crystal	symmetry	method	energy of formation [eV/atom]
SnGeSe2	Cm	SevenNet-0 (machine-learned potential)	-0.34